{"compound": "Ga3B5N6Sb2", "space_group": "Pm", "system": "at 7.5 GPa", "method": "BEEF-vdW", "density of states within about 0.4 eV of the Fermi level [states/eV per atom]": 0.136}
{"compound": "hexagonal Ni₅Ir", "space_group": "P6̄2m, hexagonal", "method": "PBEsol", "magnetic moment [μB per atom]": 0.64}